Computed values

Within DFT (PBEsol), Nb-site Ti in NbHfC2 (No. 166) (1 in 7) is found to have a substitutional energy of -0.5 eV.